With HSE06@PBE, we obtain for ordered Ge$_{1.5}$Si$_{1.5}$N$_4$ (P$\bar{6}$) a calculated widest band gap in the vicinity of the Fermi level of 4.368 eV and a calculated gap between the highest occupied and lowest unoccupied levels of 4.368 eV.
Calculations on S$_{\mathrm{N}}$ (next to 3 Si) in ordered Sn$_{1.5}$Si$_{1.5}$N$_4$ (P$\bar{6}$) (substitution level 1/16) with DFT-LDA yield a calculated widest band gap in the vicinity of the Fermi level of 0.948 eV and a calculated gap between the highest occupied and lowest unoccupied levels of 0.000 eV.
With DFT (PBEsol), we obtain for Sb$_{\mathrm{Mg}}$ in MgZn$_2$Te$_3$ (P3m1) (substitution level 1/4) (remark: doubtful: the moment doesn't fit the electron count, so bands are partly filled on this k-mesh) a calculated widest band gap in the vicinity of the Fermi level of 0.201 eV and a calculated gap between the highest occupied and lowest unoccupied levels of 0.000 eV.
With PBE+D3(BJ), we obtain for V$_{\mathrm{S}}^{0}$ (next to 3 W) in ordered W$_{0.5}$Mo$_{0.5}$STe (P3m1) (supercell size: 24 atoms) a calculated widest band gap in the vicinity of the Fermi level of 0.371 eV and a calculated gap between the highest occupied and lowest unoccupied levels of 0.371 eV.
With PBE0, we obtain for a neutral Ge vacancy (site 1 of 6) in SiGe (P1) (24-atom cell) (remark: doubtful: the cell, or its vacuum, may be too small for this result) a calculated widest band gap in the vicinity of the Fermi level of 1.312 eV and a calculated gap between the highest occupied and lowest unoccupied levels of 1.312 eV. In experiments on Si0.5Ge0.5 (alloy, amorphous), the optical gap is 1.45 eV (film, hydrogenated a-Si,Ge:H, about 50 at.% Ge, glow discharge, Tauc plot).
With DFT (r2SCAN), we obtain for V$_{\mathrm{N}}^{0}$ in chalcopyrite magnesium silicon nitride (I$\bar{4}$2d) (supercell size: 32 atoms) a calculated widest band gap in the vicinity of the Fermi level of 1.826 eV and a calculated gap between the highest occupied and lowest unoccupied levels of 0.549 eV. Experimentally, undoped MgSiN2 (Pna21) has a band gap of 5.6 eV (X-ray emission and absorption).
Calculations on Ca$_{\mathrm{i}}^{0}$ in ordered CaHf$_{0.5}$Zr$_{0.5}$S$_3$ (R3) (supercell size: 30 atoms) with HSE06@PBE yield a calculated widest band gap in the vicinity of the Fermi level of 2.225 eV and a calculated gap between the highest occupied and lowest unoccupied levels of 0.349 eV.
Calculations on GeSiN2O (Cm) with WC yield a calculated widest band gap in the vicinity of the Fermi level of 3.347 eV and a calculated gap between the highest occupied and lowest unoccupied levels of 3.347 eV.
With DFT (PBE), we obtain for a sheet of WTe2 a calculated widest band gap in the vicinity of the Fermi level of 1.043 eV and a calculated gap between the highest occupied and lowest unoccupied levels of 1.043 eV.
With PBE+D3(BJ), we obtain for Se$_{\mathrm{Ti}}^{0}$ in TiSnS$_3$Se (P3m1) (supercell size: 24 atoms) a calculated widest band gap in the vicinity of the Fermi level of 0.221 eV and a calculated gap between the highest occupied and lowest unoccupied levels of 0.221 eV.
Calculations on Mg$_3$CdZn$_2$O$_6$ (Pm) with HSE06@PBE yield a calculated widest band gap in the vicinity of the Fermi level of 2.814 eV and a calculated gap between the highest occupied and lowest unoccupied levels of 2.814 eV.
With hybrid DFT (HSE06), we obtain for Ge$_{\mathrm{P}}$ (next to 3 Al and 1 Ga) in Ga$_2$AlP$_2$As (P3m1) (substitution level 1/8) a calculated widest band gap in the vicinity of the Fermi level of 1.522 eV and a calculated gap between the highest occupied and lowest unoccupied levels of 0.000 eV.
With DFT-LDA, we obtain for Mg$_{\mathrm{i}}^{0}$ in Mg$_3$MnTe$_4$ (P$\bar{4}$m2) (supercell size: 32 atoms) a calculated widest band gap in the vicinity of the Fermi level of 0.884 eV and a calculated gap between the highest occupied and lowest unoccupied levels of 0.000 eV.
With HSE06@PBE, we obtain for V$_{\mathrm{Te}}^{0}$ in antifluorite potassium telluride (supercell size: 24 atoms) a calculated widest band gap in the vicinity of the Fermi level of 1.623 eV and a calculated gap between the highest occupied and lowest unoccupied levels of 1.168 eV.
With mBJ, we obtain for Zn substituting for Cd (site 4 of 4) in Cd2HgTe3 (Pm) (1 in 8) a calculated widest band gap in the vicinity of the Fermi level of 0.996 eV and a calculated gap between the highest occupied and lowest unoccupied levels of 0.996 eV.
Calculations on Li$_4$MoCrO$_8$ (Amm2) with DFT (PBEsol) yield a calculated widest band gap in the vicinity of the Fermi level of 2.782 eV and a calculated gap between the highest occupied and lowest unoccupied levels of 2.782 eV.